Simulation summary

| Compound | System | Functional | Remark | Result |
|---|---|---|---|---|
| bare Ir(111) | C atom (in C5H5Mg; bonded to H, 2 C and Mg; one of 5 alike) of reacted MgCp2 (split into C5H5Mg (on Ir) and C5H5 (on Ir)), coverage 0.98 per nm² | r2SCAN ΔSCF on r2SCAN+rVV10 geometries | its lab check passed, but had no case like this; other products may be lower; a charge-transfer final state, so the main line may lie higher | EB(C 1s) (EF = 0, calibrated to one experimental line) 284.05 eV |
| amorphous In-Ga mixed oxide with a molar In-to-Ga ratio of 1:2 | O atom (bonded to 1 In and 2 Ga; 3.85 Å from the defect) at an O vacancy holding two H (charge 0; as two H on metals; the missing O was bonded to 3 Ga; nearest metals Ga at 1.9 Å, Ga at 2.3 Å, Ga at 2.4 Å, Ga at 2.9 Å and Ga at 3.0 Å) | LAK on r2SCAN geometries | such values missed their lab check; a learned potential made the glass | ¹⁷O quadrupolar coupling constant C_Q 4.96 MHz |
| interfacial As-vacancy–2H complex at the Al2O3/In0.5Ga0.5As(001) interface with As termination | top interface Al2O3/In0.5Ga0.5As(001) with As termination, no. 1, 1.1 Å on the In0.5Ga0.5As side | DFT-HSE06 | one site in one model; the passivant doesn't stay bonded at the defect; its depth differs with its charge; not checked against measurements | −ΔE for the capture of 2 free H atoms, with q = +3 before and after capture 3.74 eV; −ΔE for the capture of 2 free H atoms, with q = +2 before and after capture 3.88 eV |
| 2H-aluminium nitride | N monovacancy adjacent to a Ca dopant on an Al site (V_N–Ca_Al), net spin moment: 1 μB for charge -1, 0 μB for charge -2 | DFT-r2SCAN | a lower electronic state was found; such energies were too low in their lab check | vertical photoionization energy for electron emission from charge state -2 0.93 eV; vertical PL energy, valence band hole captured by the defect at q = -2 3.98 eV |